{"compound": "Y2NBi", "space_group": "P4/nmm", "system": "+2% biaxial strain in the (110) plane", "method": "HSE12+SOC", "mean atomic volume [Å^3/atom]": 24}
{"compound": "Ba2LiAuAs2", "space_group": "P-6m2", "system": "-1% biaxial strain in the (10-10) plane", "method": "DFT-PBEsol", "lowest ω_opt(Γ) (< 0 if imaginary) [1/cm]": 61.60}
{"compound": "Sn6SiC", "space_group": "P3m1", "method": "LAK", "DOS within ~0.2 eV of EF [states/eV per atom]": 0.199}
{"compound": "Sr2AsCl", "space_group": "R-3m", "method": "WC", "electron effective mass m* [mₑ]": 0.25}
{"compound": "Na2TlInBr4", "space_group": "P2/m", "system": "-1.5% uniaxial strain along [100]", "method": "DFT (LDA)", "mean atomic volume [Å^3/atom]": 29}
{"compound": "ScCu4Ga", "space_group": "Cmmm", "system": "on the lattice of YCu4Ga", "method": "DFT-PBEsol", "DOS within ~0.2 eV of EF [states/eV per atom]": 0.544, "polarization-averaged intraband plasma energy [eV]": 5.873, "⟨ρλ⟩ (orientational average) [10⁻¹⁶ Ω m²]": 9.076}
{"compound": "InGeBiS", "space_group": "P3m1", "method": "rev-vdW-DF2", "Voigt–Reuss–Hill shear modulus [GPa]": 16.60, "isotropic Young's modulus in the Voigt–Reuss–Hill (VRH) scheme [GPa]": 42.22, "single-crystal elastic constant C11 [GPa]": 73.05, "single-crystal elastic constant C12 [GPa]": 21.30, "single-crystal elastic constant C13 [GPa]": 20.32}
{"compound": "InAl2N3", "space_group": "I-4m2", "system": "+1.5% uniaxial strain along [110]", "method": "DFT-PBEsol", "lowest ω_opt(Γ) (< 0 if imaginary) [1/cm]": 158.1, "mean κ_lat (T = 300 K) [W m⁻¹ K⁻¹]": 86.18, "lattice thermal conductivity κ⊥ (normal to c) at 300 K [W m⁻¹ K⁻¹]": 105.1, "Tr(κL)/3 at 300 K with zero isotopic mass variance [W m⁻¹ K⁻¹]": 86.71}